Calculated properties

Compound, Space group, Theory, Density of states within about 0.2 eV of the Fermi level [states/eV per atom], Mean Fermi velocity [10⁵ m/s], Shear modulus (Hill average) [GPa], Young's modulus (Hill average) [GPa], Elastic constant C11 [GPa], Elastic constant C12 [GPa]
alpha-Ta2C, P-3m1, DFT (PBEsol), 0.242, 4.075, 149.7, 379.7, 493.9, 169.7